Within r²SCAN+rVV10, rhombohedral Li₃GdH₆ in R-3, no. 148 (remark: the magnetic order is undecided) is found to have a maximum magnetic moment on an individual atom of 6.83 μB, a volume magnetization μ0M of 0.76 T and an energy by which FM order is favored over the best competing order of 0.0 meV per magnetic atom.